Compound & Space group & Case & Method & Remark & Result \\
\hline
2H-MoTe2 & - & P_{Mo}, on 1 of 8 sublattice sites & rev-vdW-DF2 & - & unit cell dimension a 3.572 Å; cell length c 13.91 Å; average distance from the impurity site to the 6 nearest atoms 2.642 Å; ΔV/V (per-atom volumes) 1.013 % \\
KAgCO3 & #73 & - & DD-RSH-CAM & - & calculated maximum bandgap in the neighbourhood of the Fermi energy 5.663 eV; calculated energy gap between occupied and unoccupied states 5.663 eV \\
CuIrGeS4 & #74 & neutral Ir_{Ge}, simulation box of 28 atoms & LDA & doubtful & total magnetic moment per cell 0.001 μB; highest spin moment of any atom 0.000 μB \\
Cs2AgBiCl6 double perovskite & #225 & K_{Ag}, on 1 of 4 sublattice sites & LDA & doubtful & substitution energy -3.14 eV \\